First-principles data

[r²SCAN] La3 P4 Ru4 (space group Immm): imaginary part of the dielectric constant due to interband transitions at 0.5 eV = 46, imaginary part of the dielectric constant due to interband transitions at 0.75 eV = 37, imaginary part of the dielectric constant due to interband transitions at 1 eV = 29, imaginary part of the dielectric constant due to interband transitions at 1.25 eV = 22, imaginary part of the dielectric constant due to interband transitions at 1.5 eV = 22, imaginary part of the dielectric constant due to interband transitions at 2 eV = 18
[r²SCAN] N8 Sc3 Ta1 Zr4 (space group R-3m): electric field gradient V_zz at Sc = 0.25 ×10²¹ V/m², scandium electric field gradient (EFG) asymmetry parameter = 0.70, magnitude of e²qQ/h at the Sc site = 1.33 MHz, highest-frequency Sc NQR line = 0.271 MHz, electric field gradient V_zz at Ta = 2.72 ×10²¹ V/m², tantalum electric field gradient (EFG) asymmetry parameter = 0.00
[r²SCAN+U] O5 Pu1 Sr1 Zn1 (space group C2/c): O 2p electron count per atom (filled states) = 4.8, O 2p-band center vs. VBM (occupied states) = -2.49 eV
[r²SCAN+rVV10] Ag1 Ba2 Bi4 Zn3 (space group P-4m2): reflectance (λ = 450 nm) = 52 %, reflectance (λ = 550 nm) = 50 %, reflectance (λ = 633 nm) = 50 %, reflectance (λ = 650 nm) = 49 %
[r²SCAN] Sc6GaS4 (space group Cmcm): mean Sc Bader volume = 12.4 Å^3, mean Ga Bader volume = 34.5 Å^3, mean S Bader volume = 24.5 Å^3
[r²SCAN] Al2 Fe3 Ge1 (space group P63/mmc): C_abs/V of a small sphere in water (400–700 nm) = 10 μm²/μm³, C_abs/V of a small sphere in water (700–1350 nm) = 4.3 μm²/μm³
[r²SCAN+U] Ba2 Ca1 Cu1 F14 Fe2 (space group C2/c): Pugh ratio (K/G) = 1.94, longitudinal wave velocity = 4.59 km s⁻¹, transverse elastic wave velocity v_t = 2.54 km s⁻¹, Debye-averaged speed of sound = 2.83 km s⁻¹, Debye temperature θ_D = 352 K, glass limit of κ_lat = 0.94 W/m-K
[r²SCAN+rVV10 shifted to the HSE06 gap] Ba(OH)Br·4H2O (space group P-1): photon energy at which the direct absorption coefficient reaches 1 μm⁻¹ = 5.75 eV, calculated optical absorption onset relative to E_g = 0.08 eV, photon energy at which the direct absorption coefficient reaches 10 μm⁻¹ = 6.46 eV, direct contribution to the absorption coefficient at 589 nm = 0.00 per μm, theoretical maximum power conversion efficiency of a 0.5 μm thick solar cell from direct absorption = 0.0 %